Computed values

KPbInF6 [Imma] by DFT-r2SCAN => volume 18 Å³/atom
Fe6RhPt [P4/mmm] by DFT-r2SCAN => field gradient Vzz (Rh) 5.05 ×10²¹ V/m², field gradient's asymmetry (Rh) 0.00
RbNa2GaO3 [Cmcm] by DFT-r2SCAN => hole mass (along c) 4.5 m_e, hole mass (along b) 5.7 m_e, hole mass (along a) 9.6 m_e
TiO2 [I4/mmm] by DFT-r2SCAN => calculated least direct gap 2.79 eV; vs experimental value: TiO2 (anatase, I41/amd): smallest direct gap 3.5 eV
ordered Bi2Te1.5S1.5 [R3m] by r²SCAN+rVV10 => hole mass (in the ab plane) 0.65 m_e, hole mass (along c) 3.5 m_e
Sn2Sb2Te5 [P-3m1] by r²SCAN+rVV10 => bulk modulus 31 GPa
Sr2ZnNbO6 [C2/m] by DFT-r2SCAN => density 5.68 g/cm³
MgZn2O3 [P-3m1] by DFT-r2SCAN => mean Bader charge (Mg) 1.75 e, mean Bader charge (Zn) 1.33 e, mean Bader charge (O) -1.47 e